Simulation summary

methyl-terminated OSG (SiCOH) with Me/Si ≈ 0.67 (Si27C18O45H54 cell), reaction Si-O + H2 → Si-H + H-O of one molecule with one Si-O bond, one typical bond, r = 1.61 Å, θ(Si–O–Si) = 145°, nearest neighbors of attacked Si: 4 O, of leaving O: 2 Si by PBE0-D3(BJ) on r²SCAN+rVV10 geometries (remark: barely checked against measurements; the glass is a bond-switching model; probably about 0.2 eV too low, to judge by coupled cluster on molecules) -> ETS (vs. free gas + empty glass) 2.64 eV, reaction barrier measured from the molecule's most stable state beside the bond 2.75 eV
cleavage of the MoSCl3–Cl bond in gas-phase MoSCl4 by ωB97M-V//ωB97X-D3(BJ) (remark: not checked against measurements) -> bond cleavage energy at 0 K 1.97 eV
HCl adsorbed on silicon (100)-(2×1) terminated with one Cl per dimer atom, molecular adsorption, coverage 0.85 nm⁻² by CCSD(T)-corrected RPA+rSE//r²SCAN+rVV10 (remark: not checked against measurements) -> Ead (negative values indicate attraction to the surface) -0.16 eV
interstitial Cu in amorphous La2O3, net charge +2, Fermi energy at midgap, cell average over ground-state sites by HSE06 on r²SCAN geometries (remark: not checked against measurements; a learned potential made the glass; the glass settled further in some cells) -> solution energy relative to an isolated Cu atom -1.91 eV